Calculated properties

With rev-vdW-DF2, we obtain for the reaction AlCpCl2* → AlCl2* + (Cp)* on Al/Sc-terminated Al3Sc(111) (remark: this method missed its lab check; the surface itself rearranges; no saddle, as the path falls straight to the products) a forward barrier on the proposed reaction coordinate, measured from the adsorbed reactant of 0.07 eV and a maximum energy along the proposed reaction path, relative to the gas-phase reactant of -1.87 eV.